| crystal | space group | case | method | remark | result |
|---|---|---|---|---|---|
| B-diniobium pentoxide | - | P_i | r2SCAN with HSE06 band edges | a lower state may be missing; an unsure finite-size correction; the host's gap is unsure; the carriers probably lie mostly on the host's atoms | transition level above valence band (+5/+4) 3.13 eV; transition level below conduction band (+5/+4) 0.93 eV |
| aqueous cleavage of the Si-H bond of Si(OSiH3)3-H (a cluster model of silicon's native oxide) by water (helped by H3PO4) | - | microsolvated by 3 extra waters, 1 mol/L etchant, associative route | ωB97M-V/SMD//B3LYP-D4 | this method missed its lab check; the change with temperature is unreliable | Gibbs energy barrier at 80 °C (largest rise from the reactants or any minimum reached first) 125.6 kJ/mol; log10 of the Eyring rate per bond in s⁻¹ (80 °C, 1 mol/L of etchant) -5.7; Gibbs energy barrier at 160 °C (largest rise from the reactants or any minimum reached first) 142.8 kJ/mol; log10 of the Eyring rate per bond in s⁻¹ (160 °C, 1 mol/L of etchant) -4.3 |
| gaseous AlH3(CO) | - | name: carbonyltrihydridoaluminium | ωB97M-V without VV10//ωB97X-D3(BJ) | - | dipole moment 2.13 D |
| perovskite SrTiO3 with 1 La for Sr and 1 Li for Sr in 8 formula units | - | lowest arrangement found, stress-free, space group Amm2, pseudocubic axes a ≤ b ≤ c | PBEsol on r2SCAN+rVV10 geometries | this method missed its lab check | optical permittivity along a 6.09; optical permittivity along b 5.93; optical permittivity along c 5.93 |
| hexagonal lanthanum sesquioxide | #164 | O_i–O_i pair, lowest-energy configuration for each charge state | HSE06 | not checked against measurements | lowest principal value of the elastic dipole (positive if it expands the crystal) (charge -4, Fermi level at the valence band top) 21.0 eV; middle principal value of the elastic dipole (positive if it expands the crystal) (charge -4, Fermi level at the valence band top) 24.6 eV; highest principal value of the elastic dipole (positive if it expands the crystal) (charge -4, Fermi level at the valence band top) 34.1 eV |
| a-InGaZnO4 model prepared by cooling at 3 K/ps | - | In atom (bonded to 6 O; 2.68 Å from the defect) at interstitial H (charge +1; as a hydroxyl; nearest metals Ga at 2.5 Å, Ga at 2.5 Å, In at 2.7 Å, In at 2.7 Å and In at 3.0 Å) | HSE06 on r2SCAN geometries | such values missed their lab check, which had only other elements; a learned potential made the glass; the sign means little, as η is near 1 | quadrupole coupling C_Q of ¹¹⁵In 259 MHz |
| TiN(111) covered by a complete O layer continuing the N sublattice, with H on one third of the O atoms | - | reaction C5H13O2Si* + H* → C3H8 + C2H6O2Si* at a full inhibitor layer of trimethoxy(propyl)silane (bound by Si(nPr)(OMe)3 + H* → SiC5H13O2* + CH4O; 1.8 per nm²), in-plane cell area 1.62 nm² | transition-state theory on rev-vdW-DF2//r2SCAN+rVV10 | r2SCAN+rVV10 missed its lab check on layers' densities and losses; a higher saddle may lie on the way | log10 of the net rate per site in s⁻¹, ignoring competing reactions (150 °C) -7.7; log10 of the net rate per site in s⁻¹, ignoring competing reactions (250 °C) -3.7; log10 of the net rate per site in s⁻¹, ignoring competing reactions (350 °C) -0.9; log10 of the net rate per site in s⁻¹, ignoring competing reactions (450 °C) 1.0 |
| α-cristobalite SiO2(101) with 4.9 single Si-OH groups per nm² | - | etch step (*O)2SiF2 + HF(g) + HF(g) → (*O)SiF3 + *OH + HF(g) (HF breaking the Si-O back bond, with a second HF as the proton's relay; once the site has reacted with 1 HF), 1.63 nm² slab cell | r2SCAN+rVV10 | this method missed its lab check on barriers; a higher saddle may lie on the way | activation barrier (from the adsorbed state) 1.41 eV; transition-state energy (relative to the separated reactants) -0.01 eV; reverse barrier (from the adsorbed products) 0.95 eV |
| elemental silicon-I | - | Zn_i, charge +1, spin 1/2, about Td symmetry, nucleus: Si with 4 Si at 2.35 to 2.36 Å, 4.54 Å from the atom with the most spin, mean of 12 alike | r2SCAN on HSE06 geometries | probably depends on the cell's size; the isotropic part lacks core polarization | isotropic ²⁹Si hyperfine coupling a -2.96 MHz; axial ²⁹Si hyperfine coupling b (A∥ = a + 2b) -1.00 MHz |
| bare W(110) | - | reaction HfCpCl3 → Hf(C5H5)Cl2* + Cl* (HfCpCl3 = trichloro(cyclopentadienyl)hafnium) at a full inhibitor layer of (dimethylamino)trimethylsilane (bound by SiMe3(NMe2) → SiC5H14N* + ½ H2; 2.0 per nm²), less one molecule per cell,, 1.48 nm² cell, gas at 10 Pa | transition-state theory on rev-vdW-DF2//r2SCAN+rVV10 | not checked against measurements; an upper limit; with estimated vibrations | log10 of the net rate per site in s⁻¹, ignoring competing reactions (150 °C) 4.1; log10 of the net rate per site in s⁻¹, ignoring competing reactions (250 °C) 4.1; log10 of the net rate per site in s⁻¹, ignoring competing reactions (350 °C) 4.1 |
| hydroxylated monoclinic HfO2(-111), with 2.3 terminal OH and 2.3 bridging OH per nm² | - | C atom (in C8H21HfN2O; bonded to 2 H, N and C; one of 4 alike) of the adsorbed product of the step O-Hf(NEt2)3* + H2O → O-Hf(NEt2)2(OH)* + HNEt2 (earlier: Hf(NEt2)4 binds at O-H and loses NEt2 as HNEt2), coverage 0.76 per nm² | r2SCAN on r2SCAN+rVV10 geometries | the product may have lower forms | Bader charge of C (ground state) 0.43 e; Bader charge of C (with the core hole, counting its charge) -0.72 e; adsorbate's gain of Bader electrons with the core hole (which overstates the charge transfer) 0.14; range of the initial-state C 1s shifts over the like atoms (highest less lowest) 0.39 eV |
| pristine C54 TiSi2(001) | - | O atom (bonded to C, and to Si and Ti of the surface) of intact adsorbed EtCOOH, 0.64 nm⁻² coverage | RPBE ΔSCF on r2SCAN+rVV10 geometries | its lab check passed, but had no case like this; the thin slab distorts; the surface is metastable, as it has a lower form; a bond of the surface opens | core-level O 1s binding energy (from the Fermi level, calibrated to one measured line) 532.01 eV |
| gaseous SnMe3(dmae)⁻ | - | doublet, anion of: (2-dimethylaminoethoxo)trimethyltin | ωB97X-D3(BJ) | the ion is at best metastable | highest Hirshfeld spin population on one methyl ligand 0.22; Hirshfeld spin population on the 2-dimethylaminoethoxo ligand 0.18 |
| layer of Ta adatoms on the Al-terminated (110) surface of Al3Ta | - | slab cell with a surface area of 1.4 nm² | optB88-vdW//rev-vdW-DF2 | not checked against measurements; the surface itself rearranges | mean formation energy per adsorbate (17.9 per nm², against Ta(s)) 0.64 eV |
| gas-phase electron-impact dissociative ionization e + AlBrI2 → AlI2⁺ + Br + 2e | - | - | B2GP-PLYP-D3(BJ)//ωB97X-D3(BJ) | not checked against measurements | thermochemical threshold energy at 0 K 11.19 eV |
| MgZn2-type CaCd2 | - | r2SCAN-optimized geometry | HSE06 | - | ballistic conductance per area (across the (0001) plane) 0.346 ×10¹⁵ S/m²; ballistic conductance per area (across the (10-10) plane) 0.370 ×10¹⁵ S/m²; ballistic conductance per area (across the (11-20) plane) 0.390 ×10¹⁵ S/m²; ballistic conductance per area (across the (10-11) plane) 0.392 ×10¹⁵ S/m² |
| YPdGa | Pnma | r2SCAN structure, axes b < a < c | LAK + Boltzmann transport with a constant mean free path | the same calculation in r2SCAN missed its lab check | ordinary weak-field Hall coefficient at 295 K (negative if electron-like) (field along a) -1.88 ×10⁻¹⁰ m³/C; ordinary weak-field Hall coefficient at 295 K (negative if electron-like) (field along b) -2.93 ×10⁻¹⁰ m³/C; ordinary weak-field Hall coefficient at 295 K (negative if electron-like) (field along c) -0.616 ×10⁻¹⁰ m³/C; ordinary weak-field Hall coefficient at 295 K (negative if electron-like) (averaged over directions) -1.81 ×10⁻¹⁰ m³/C |
| β-Si3N4(0001) covered with NH2 (6.0 nm⁻²) and NH (6.0 nm⁻²) | - | band of the antisymmetric N-H stretch of weakly hydrogen-bonded NH2 bonded to Si (one mode per cell) at the reacting site after the step N-H* + SiMe2(NMe2)2 → N-SiMe(NMe2)2* + CH4, 1.5 nm² per periodic cell | PBEsol | not checked against measurements; the product may have lower forms; rough, from few k-points | infrared intensity (per cell, summed over both in-plane directions) 270 km/mol |
| beta-gallium sesquioxide | #12 | N_O, charge state +1, at the O site coordinated by 3 Ga at 1.84–1.94 Å | r²SCAN | such values missed their lab check, which had only other elements | initial-state Ga 2p binding-energy shift from the perfect crystal (one atom 2.0 Å from the defect's centre, the lower in value of 2 sorts there) 0.37 eV; initial-state Ga 2p binding-energy shift from the perfect crystal (mean over 2 atoms 2.0 Å from the defect's centre, the higher in value of 2 sorts there) 0.54 eV; initial-state Ga 2p binding-energy shift from the perfect crystal (mean over 2 atoms 2.9 Å from the defect's centre) 0.91 eV; initial-state Ga 2p binding-energy shift from the perfect crystal (one atom 3.1 Å from the defect's centre) 0.65 eV |
| second transition state in the aqueous cleavage of the B-O bond of B(OH)2-OSi(OH)3 (a cluster model of borosilicate glass) by HF2⁻ | - | 3 further explicit waters, etchant at 1 mol/L, associative path; at this point: H transfer | B3LYP-D4/C-PCM | - | B-O distance (bond to the leaving group) 1.442 Å; magnitude of the imaginary frequency 452 cm-1 |
| interstitial B at the coincidence interface of Si-terminated CoSi2(111) with Ta-terminated WC-type TaN(0001) | - | one solute atom per 0.86 nm², matched at 7:12 surface cells, rotated by 10.9°, TaN strained by -2.2% and -2.2% | r²SCAN | this method missed its lab check; an idealized interface, with no sites tried inside the TaN; the conductor would break within itself first | Rice-Wang change in the work of separation per solute atom (negative if embrittling) (solute on the TaN fracture surface) 0.39 eV; change in the work of separation per area (solute on the TaN fracture surface) 0.07 J/m² |
| AlN(10-10) with one OH on each surface Al atom and one H on each surface N atom | - | Cl atom (in Cl3Si; bonded to Si; one of 3 alike) of reacted SiCl4 (split into Cl3Si (on O) and Cl (with no bond to the surface)), 1.08 nm⁻² coverage | HSE06 ΔSCF on r2SCAN+rVV10 geometries | not checked against measurements; the surface is metastable, as it has a lower form; other products may be lower | core-level Cl 2p3/2 binding-energy shift (relative to Cl bonded to Si in gaseous SiCl4) -2.20 eV |
| one Cu atom filling a single Co vacancy 0.2 Å beneath the Al/Co-terminated (110) facet of CoAl | - | - | r2SCAN+rVV10 on rescaled rev-vdW-DF2 geometries | the same calculation in rev-vdW-DF2 missed its lab check on pure metals; the slab may have a lower magnetic state | substitution energy (Cu taken from solid Cu, Co returned to ferromagnetic solid Co) -0.27 eV; segregation energy (from the like site 4.1 Å deep, negative if this site is favored) -1.23 eV |
| uncharged aqueous species [YF3(H2O)4] | - | capped octahedral, singlet | B3LYP-D4/C-PCM with no outer waters | - | O-H bond length of the most positive H 0.970 Å; zero-point energy 260.1 kJ/mol; coordination number of Y 7 |
| a-InGaZnO (In:Ga:Zn = 10:1:1) | - | In atom (with a share of the trapped electrons; neighbours O at 2.16, 2.23, 2.33 and 2.55 Å; nearest metal In at 3.20 Å; 3.32 Å from the defect) at interstitial H (charge -1; as a hydroxyl; nearest metals In at 2.5 Å, In at 2.8 Å, In at 2.8 Å, Ga at 2.8 Å and Zn at 2.9 Å) | r2SCAN ΔSCF | not checked against measurements; a learned potential made the glass; it may ionize in a larger cell; metals trap two of the electrons, and in HSE06 such forms are almost never as stable as charge +1; includes a lasting rearrangement of the glass; without the cell's charged background, about 0.2 eV higher per unit of positive charge | core-level In 3d binding-energy shift (relative to its element's mean in the defect-free film) -0.66 eV |
| lone Rh ad-atom directly on InP(110), with no layer in between | - | - | r2SCAN+rVV10 | it lies within the top layers, so is no ordinary adatom | distance to the nearest P atom (at its lowest site) 2.43 Å; height above the clean surface's outermost atom (at its lowest site) -0.52 Å; Bader charge (at its lowest site) -0.20 e; magnitude of its Hirshfeld spin moment (at its lowest site) 0.50 μB |
| a-InGaZnO (In:Ga:Zn = 1:1:4) | - | O atom (bonded to 3 In and 1 Zn; 3.75 Å from the defect) at interstitial H (charge -1; as a hydroxyl; nearest metals Ga at 2.5 Å, In at 2.5 Å, In at 2.6 Å, In at 2.7 Å and Zn at 2.8 Å) | r²SCAN | not checked against measurements; a learned potential made the glass; it may ionize in a larger cell; metals trap two of the electrons, and in HSE06 such forms are almost never as stable as charge +1; includes a lasting rearrangement of the glass; without the cell's charged background, about 0.2 eV higher per unit of positive charge; with the core hole its sign may differ | initial-state O 1s binding-energy shift (relative to its element's mean in the defect-free film) 0.13 eV; initial-state O 1s binding-energy shift (relative to the same atom without the defect) 0.12 eV |
| Rh | Fm-3m | I on Rh's site | LAK + defect scattering theory | - | residual resistivity in the dilute limit 4.32 μΩ cm per at.% |
| aluminium (Al) | #225 | brittle cleavage along a (111) sheet of As solutes occupying Al lattice sites, 3.63 As atoms/nm² (1 per 4 primitive surface cells), charge-neutral supercell, cleaved between atomic layers 2.30 Å apart | r²SCAN | - | traction (at a rigid opening of 2.2 Å) 2.25 GPa |
| monoclinic zirconium(IV) oxide | #14 | C_O–C_O pair, charge +2, at a 3-fold site of O, C1 symmetry, local vibrational mode: the only one, mainly a stretch of C-C | PBEsol at r2SCAN's lattice | its lab check passed, but had no case like this; the structure may be metastable in r2SCAN | harmonic wavenumber 1852 cm-1 |
| Zr + Cd system (two neutral atoms in free space) | - | best candidate found for the electronic ground state | scalar-relativistic r2SCAN | - | highest occupied orbital energy (2.2 Å apart) -3.79 eV; highest occupied orbital energy (2.4 Å apart) -3.69 eV; highest occupied orbital energy (2.6 Å apart) -3.61 eV; highest occupied orbital energy (2.8 Å apart) -3.54 eV |
| product complex of the gas-phase ligand exchange Ru(acac)2(CO)2 + Si2H6 → RuH(acac)(CO)2 + CH3C(O)CHC(CH3)OSiH2SiH3 | - | singlet; acac: acetylacetonate | ωB97X-D3(BJ) | - | Si-O distance (bond that the reaction forms) 1.70 Å; Si-O Mayer bond order (bond that the reaction forms) 0.96 |